Computed values

Within DFT (r2SCAN), Cr4Ge2CN in P-3m1, trigonal is found to have a stiffness coefficient c11 of 266 GPa, a stiffness coefficient c12 of 135 GPa, a stiffness coefficient c13 of 90.2 GPa, a stiffness coefficient c33 of 260 GPa, a stiffness coefficient c44 of 106 GPa and a stiffness coefficient c14 of 3.8 GPa. C13H17ClN4O3 in P-1, triclinic was studied in r²SCAN+rVV10, where its mean C Bader volume equals 8.7 Å^3, its mean H Bader volume equals 5.5 Å^3, its mean O Bader volume equals 15.9 Å^3, its mean N Bader volume equals 10.7 Å^3 and its mean Cl Bader volume equals 34.1 Å^3. Within DFT (r2SCAN), ZrMnFeP2 in I-4m2, tetragonal is found to have a reflectivity for light of wavelength 450 nm of 41 %, a reflectivity for light of wavelength 550 nm of 42 %, a reflectivity for light of wavelength 633 nm of 43 % and a reflectivity for light of wavelength 650 nm of 43 %. Within r²SCAN+rVV10, Rb3PrTb2S6 in C2/m is found to have a formation energy from the elements of -2.15 eV/atom. Within DFT (r2SCAN), Ba2Pd4Ge3As in P-4m2, tetragonal is found to have a width of the hyperbolic region of 0.00 eV and an avg. Im ε_inter for λ from 800 to 2500 nm of 36. BaCu2V2O8 in I-42d, tetragonal was studied in DFT (r2SCAN), where its shear elastic modulus equals 38.9 GPa, its elastic modulus (E) equals 97.7 GPa, its transverse contraction ratio equals 0.25, its mass density equals 4.93 g cm⁻³, its bulk modulus of elasticity equals 65.0 GPa and its universal elastic anisotropy (AU) equals 0.29. Ta2Nb4Mo in P-1, triclinic was studied in DFT (r2SCAN), where its stiffness coefficient c11 equals 225 GPa, its stiffness coefficient c12 equals 173 GPa, its stiffness coefficient c13 equals 171 GPa, its stiffness coefficient c22 equals 245 GPa, its stiffness coefficient c23 equals 172 GPa and its stiffness coefficient c33 equals 241 GPa. Within DFT (r2SCAN), Mg2Pt5Ga in Pbam, orthorhombic is found to have a mean Mg Bader volume of 4.9 Å^3, a mean Pt Bader volume of 19.8 Å^3 and a mean Ga Bader volume of 11.1 Å^3.